At the DD-RSH-CAM level, a neutral vacant Zn site in copper zinc tin oxide (Cu2ZnSnO4) (C2/m) (supercell size: 32 atoms) shows a calculated highest occupied to lowest unoccupied eigenvalue gap of 0.987 eV, a net spin magnetization integrated over the cell of 2 μB and a maximum atom-resolved spin moment of 0.656 μB.

According to DFT-HSE06, KLi2Sb (R3m) has a calculated largest spacing between adjacent energy levels near the Fermi level of 0.974 eV and a calculated highest occupied to lowest unoccupied eigenvalue gap of 0.974 eV.

At the DFT-r2SCAN level, substitutional Y on the La site in LaNiCu2 intermetallic (P6_3/mmc) (12.5% Y-doped) shows an a of 4.138 Å, a lattice parameter c of 9.603 Å, a ⟨d⟩ from the doped site to its 14 NNs of 3.134 Å and a change in cell volume per atom of -1.121 %.

According to DFT-HSE06, a (100) slab of LaGa3 intermetallic (C2/m) (10.9 Å slab) has a vacuum work function of 3.67 eV.